| Compound | System | Theory | Remark | Result |
|---|---|---|---|---|
| organosilicate glass (SiCOH) with two methyl groups to three Si (modelled as Si27C18O45H54) | one H2O molecule, at one cell's bottleneck, centred 1.61 Å from the nearest atom of the undisturbed glass, closest contact H to O 2.07 Å, at the transition state | r2SCAN+rVV10 | the glass is a bond-switching model; a lower path may be missing | highest harmonic frequency from the guest-only partial Hessian 3860 cm^-1; 2nd highest guest harmonic frequency in the frozen-host approximation 3700 cm^-1; 3rd highest harmonic frequency from the guest-only partial Hessian 1620 cm^-1; 4th highest harmonic normal-mode frequency of the gas species with the glass network fixed 430 cm^-1; 5th highest harmonic normal-mode frequency of the gas species with the glass network fixed 340 cm^-1; 6th highest harmonic normal-mode frequency of the gas species with the glass network fixed 190 cm^-1 |
| Si36N22C28H54 model of a-SiCN:H at 39 at% H | one CH4 molecule, at one cell's lowest site, centred 2.33 Å from the nearest atom of the undisturbed glass, closest contact H to H 2.15 Å, at rest | r2SCAN+rVV10 | the glass is a bond-switching model | 13th highest harmonic normal-mode frequency of the gas species with the glass network fixed 170 cm^-1; 14th highest harmonic normal-mode frequency of the gas species with the glass network fixed 150 cm^-1; 15th highest harmonic normal-mode frequency of the gas species with the glass network fixed 130 cm^-1 |
| hydrogenated a-Si containing 10 atomic percent hydrogen (represented by H12Si108) | one NH3 molecule, at one cell's lowest site, centred 2.37 Å from the nearest atom of the undisturbed glass, closest contact N to Si 2.13 Å, at rest | r2SCAN+rVV10 | a learned potential made the glass | 7th highest harmonic normal-mode frequency of the gas species with the glass network fixed 620 cm^-1; 8th highest harmonic normal-mode frequency of the gas species with the glass network fixed 600 cm^-1; 9th highest harmonic normal-mode frequency of the gas species with the glass network fixed 290 cm^-1; 10th highest harmonic normal-mode frequency of the gas species with the glass network fixed 260 cm^-1; 11th highest harmonic normal-mode frequency of the gas species with the glass network fixed 210 cm^-1; 12th highest harmonic normal-mode frequency of the gas species with the glass network fixed 150 cm^-1 |
| PSG with a 1:8 P:Si atomic ratio (modeled as Si32P4O74) | one Cl2 molecule, at one cell's lowest site, centred 2.89 Å from the nearest atom of the undisturbed glass, closest contact Cl to O 3.06 Å, at rest | r2SCAN+rVV10 | the glass is a bond-switching model | highest harmonic frequency from the guest-only partial Hessian 560 cm^-1; 2nd highest guest harmonic frequency in the frozen-host approximation 110 cm^-1; 3rd highest harmonic frequency from the guest-only partial Hessian 100 cm^-1; 4th highest harmonic normal-mode frequency of the gas species with the glass network fixed 80 cm^-1; 5th highest harmonic normal-mode frequency of the gas species with the glass network fixed 60 cm^-1; 6th highest harmonic normal-mode frequency of the gas species with the glass network fixed 50 cm^-1 |
| densified a-SiO2 | one triplet O2 molecule, at one cell's lowest site, centred 2.8 Å from the nearest atom of the undisturbed glass, closest contact O to O 2.69 Å, at rest | r2SCAN+rVV10 | the glass is a bond-switching model; the search can miss sites where the gas takes an electron or reacts | highest harmonic frequency from the guest-only partial Hessian 1630 cm^-1; 2nd highest guest harmonic frequency in the frozen-host approximation 180 cm^-1; 3rd highest harmonic frequency from the guest-only partial Hessian 150 cm^-1; 4th highest harmonic normal-mode frequency of the gas species with the glass network fixed 130 cm^-1; 5th highest harmonic normal-mode frequency of the gas species with the glass network fixed 80 cm^-1; 6th highest harmonic normal-mode frequency of the gas species with the glass network fixed 40 cm^-1 |
| a-SiC:H with 42 at.% H (modeled as Si40C44H60) | one HF molecule, at one cell's lowest site, centred 2.22 Å from the nearest atom of the undisturbed glass, closest contact H to H 1.45 Å, at rest | r2SCAN+rVV10 | the glass is a bond-switching model | highest harmonic frequency from the guest-only partial Hessian 3450 cm^-1; 2nd highest guest harmonic frequency in the frozen-host approximation 610 cm^-1; 3rd highest harmonic frequency from the guest-only partial Hessian 540 cm^-1; 4th highest harmonic normal-mode frequency of the gas species with the glass network fixed 200 cm^-1; 5th highest harmonic normal-mode frequency of the gas species with the glass network fixed 140 cm^-1; 6th highest harmonic normal-mode frequency of the gas species with the glass network fixed 90 cm^-1 |
| a-Si4O5N2 | one Xe atom, at one cell's bottleneck, in a ring of 6 Si, 1 N and 5 O atoms, centred 1.95 Å from the nearest atom of the undisturbed glass, closest contact Xe to O 2.69 Å, at the transition state | r2SCAN+rVV10 | a learned potential made the glass | highest harmonic frequency from the guest-only partial Hessian 200 cm^-1; 2nd highest guest harmonic frequency in the frozen-host approximation 160 cm^-1 |
| hydrogenated amorphous silicon carbonitride (SiCN:H) with 21% H (modelled as Si46N32C26H28) | one He atom, at one cell's lowest site, centred 2.37 Å from the nearest atom of the undisturbed glass, closest contact He to H 2.39 Å, at rest | r2SCAN+rVV10 | the glass is a bond-switching model | highest harmonic frequency from the guest-only partial Hessian 190 cm^-1; 2nd highest guest harmonic frequency in the frozen-host approximation 90 cm^-1; 3rd highest harmonic frequency from the guest-only partial Hessian 70 cm^-1 |
| non-crystalline SiOCN with 11 atom % H (represented by Si40O40N18C10H14) | one HCl molecule, at one cell's bottleneck, in a ring of 10 Si, 3 C, 2 N and 5 O atoms, centred 2.26 Å from the nearest atom of the undisturbed glass, closest contact H to O 1.34 Å, at the transition state | r2SCAN+rVV10 | the glass is a bond-switching model; for the intact gas, which may also react with the glass | highest harmonic frequency from the guest-only partial Hessian 2010 cm^-1; 2nd highest guest harmonic frequency in the frozen-host approximation 850 cm^-1; 3rd highest harmonic frequency from the guest-only partial Hessian 570 cm^-1; 4th highest harmonic normal-mode frequency of the gas species with the glass network fixed 320 cm^-1; 5th highest harmonic normal-mode frequency of the gas species with the glass network fixed 190 cm^-1 |
| sp²-bonded amorphous phase of BN | one He atom, at one cell's bottleneck, in a ring of 7 B and 7 N atoms, centred 2.01 Å from the nearest atom of the undisturbed glass, closest contact He to N 2.16 Å, at the transition state | r2SCAN+rVV10 | the glass is a bond-switching model | highest harmonic frequency from the guest-only partial Hessian 740 cm^-1; 2nd highest guest harmonic frequency in the frozen-host approximation 450 cm^-1 |
| a-Si3N4 | one Ar atom, at one cell's lowest site, centred 2.28 Å from the nearest atom of the undisturbed glass, closest contact Ar to N 2.54 Å, at rest | r2SCAN+rVV10 | a learned potential made the glass | highest harmonic frequency from the guest-only partial Hessian 300 cm^-1; 2nd highest guest harmonic frequency in the frozen-host approximation 230 cm^-1; 3rd highest harmonic frequency from the guest-only partial Hessian 170 cm^-1 |
| hybrid organosilica glass (SiCOH) with CH2 substituted for one in four bridging oxygens (simulation cell Si32C16O48H32) | one H2 molecule, at one cell's lowest site, centred 2.73 Å from the nearest atom of the undisturbed glass, closest contact H to H 2.65 Å, at rest | r2SCAN+rVV10 | the glass is a bond-switching model | highest harmonic frequency from the guest-only partial Hessian 4340 cm^-1; 2nd highest guest harmonic frequency in the frozen-host approximation 270 cm^-1; 3rd highest harmonic frequency from the guest-only partial Hessian 220 cm^-1; 4th highest harmonic normal-mode frequency of the gas species with the glass network fixed 180 cm^-1; 5th highest harmonic normal-mode frequency of the gas species with the glass network fixed 130 cm^-1 |